{"compound": "Ta3Ru2Al", "space_group": "P4/mmm", "system": "(110) surface, 8.4 Å film", "method": "r2SCAN+SOC", "E_vac − EF [eV]": 4.54}
{"compound": "ZrV4Ru5 (110) surface", "space_group": "P4/mmm, tetragonal", "system": "8.4 Å film", "method": "HSE06", "E_vac − EF [eV]": 4.66}
{"compound": "Ni2AuInSb (11-20) surface", "space_group": "P3m1, trigonal", "system": "8.5 Å film", "method": "GGA-PBEsol", "E_vac − EF [eV]": 4.63}
{"compound": "YInBi2", "system": "slab model of the (110) surface, about 9 Å thick", "method": "r²SCAN", "E_vac − EF [eV]": 3.79}
{"compound": "PtPd (11-20) surface", "space_group": "P-6m2, hexagonal", "system": "9.5 Å film", "method": "HLE17", "E_vac − EF [eV]": 5.86}
{"compound": "Rh3Pt (110) surface", "space_group": "P4/mmm, tetragonal", "system": "3.8 Å film", "method": "r²SCAN", "E_vac − EF [eV]": 5.45}
{"compound": "Pd4P (110) surface", "space_group": "I41/a, tetragonal", "system": "3.6 Å film", "method": "r2SCAN+rVV10", "E_vac − EF [eV]": 4.78}
{"compound": "Zr4NiZn3 (110) surface", "space_group": "P4/mmm, tetragonal", "system": "4.6 Å film", "method": "r²SCAN", "E_vac − EF [eV]": 3.81}
{"compound": "Au5Zn2Al2 (001) surface", "space_group": "C2/m, monoclinic", "system": "10.4 Å film", "method": "r²SCAN", "E_vac − EF [eV]": 4.51}
{"compound": "NiAgSe3 (010) surface", "space_group": "C2/m, monoclinic", "system": "17.3 Å film", "method": "BEEF-vdW", "E_vac − EF [eV]": 5.33}
{"compound": "Y6Al2C", "space_group": "Fm-3m", "system": "(111) surface, 5.5 Å film", "method": "HSE06", "E_vac − EF [eV]": 3.70}
{"compound": "yttrium nickel borocarbide (100) surface", "space_group": "I4/mmm, tetragonal", "system": "3.5 Å film", "method": "r²SCAN", "E_vac − EF [eV]": 4.28}